rhombohedral VPbO2 [R-3m], under uniaxial strain of +1% in the [11-20] direction by SevenNet-l3i5 (machine-learned potential) => lowest optical phonon at the zone centre (negative if imaginary) 47.96 cm⁻¹
trigonal Cs2Mg2Si2O7 [P-31m] by GW (G0W0@r2SCAN) => theoretical smallest direct gap 7.191 eV